Crystal	Space group	System	Theory	Remark	Result
potassium trifluoromethanolate (KCOF₃)	#14	-	r2SCAN+rVV10	-	volume 13.2 Å³ per atom
α-NaFeO2-type SrHfN2	R-3m	-	DFT (r2SCAN)	-	electron DOS mass 0.77 m0; density of states effective mass of holes mdh 0.94 m0; minimum energy separation to the next conduction band for states near the CBM 4.58 eV; electron effective mass in the lightest direction 0.28 m0; heaviest principal electron mass 0.30 m0; absolute CBM offset between spin channels 0.00 eV
SmZn₂Ga₂ (001)	#139	-	the study of adsorption in BEEF-vdW (on RPBE's structures)	-	BEEF-vdW error estimate for E_ads(C) 0.28 eV
TlScS₂	#166	-	DFT (r2SCAN)	-	formation energy per atom -1.59 eV/atom
Zr₃GeO₈	#215	-	hybrid DFT (HSE06)	-	calculated lowest direct bandgap 5.74 eV; calculated band gap with SOC 5.70 eV
Cd2P4SiSn	I-4	Sn-site Tm	the study of a defect (r2SCAN, against HSE06's band edges)	-	E_form (mid-gap Fermi level, growth conditions favoring the defect) 1.71 eV; E_form (lowest-energy defect site, midgap EF, growth conditions favouring the defect) 1.71 eV
Ti₄TaN₄	#87	-	DFT (r2SCAN)	-	modulus of rigidity 160 GPa; E-modulus 401 GPa
NbFeAl	#38	-	DFT (r2SCAN)	-	crystallographic density Dx 6.70 g cm⁻³; signed distance to the hull of all other phases (positive above) 3 meV/atom; cohesive energy of the solid 5.20 eV/atom; electronic DOS g(EF) 0.57 per eV per atom
VAl	Cmmm	-	DFT (r2SCAN)	-	crystallographic density Dx 4.45 g cm⁻³; signed distance to the hull of all other phases (positive above) -4 meV/atom; cohesive energy of the solid 4.44 eV/atom; electronic DOS g(EF) 0.37 per eV per atom
CuScSnS₃ (130)	#36	-	HSE06, as a correction to r2SCAN+rVV10	about 0.4 eV less on a face of like energy	IP (HSE06, most stable facet) 4.80 eV; electron affinity (EA) from the HSE06 hybrid functional 3.15 eV
K₂AuBi	#63	-	r2SCAN+rVV10	-	volume 34.4 Å³ per atom
Li₄Ag₄In (210)	#139	-	DFT (r2SCAN)	-	surface formation energy 0.78 J/m²
Zr₆CN₂ (0001)	#162	-	DFT (r2SCAN)	-	surface formation energy 1.71 J/m²
barium copper tin sulfide (BaCu₂SnS₄)	#152	(0001)-oriented surface	DFT (r2SCAN)	-	IP 3.45 eV
MgCu2	P63/mmc	-	DFT (r2SCAN)	-	magnetization M 0.00 Bohr magnetons per atom
PtGe₆₄	#166	Hᵢ defect	the study of a defect (r2SCAN, against HSE06's band edges)	-	E_form (mid-gap Fermi level, growth conditions favoring the defect) 1.35 eV
ZnInAsSe	R3m	(11-20) surface	the study of adsorption in HSE06 (starting from r2SCAN's structures)	-	E_ads(H) from HSE06 0.57 eV
trirutile nickel(II) antimonate	-	-	r2SCAN+U	-	magnetization M 0.00 Bohr magnetons per atom
Zr₂Ni₃Ga₅	#36	-	DFT (r2SCAN)	-	modulus of rigidity 65 GPa; E-modulus 168 GPa
Ba₃Nb₄O₁₂	#123	-	hybrid DFT (HSE06)	-	calculated band-gap energy 0.00 eV
NbV₃C₂ (001)	#74	-	DFT (r2SCAN)	-	surface formation energy 3.03 J/m²
LiCr₃O₈	#12	-	hybrid DFT (HSE06)	-	magnetization M 0.00 Bohr magnetons per atom
Rb₂ZnGeTe₄	#121	-	DFT (r2SCAN)	-	electronic part of the relative permittivity at the r²SCAN level 6.23
aluminum orthoniobate (AlNbO₄)	#8	-	hybrid DFT (HSE06)	-	calculated lowest direct bandgap 2.91 eV; crystallographic density Dx 4.27 g cm⁻³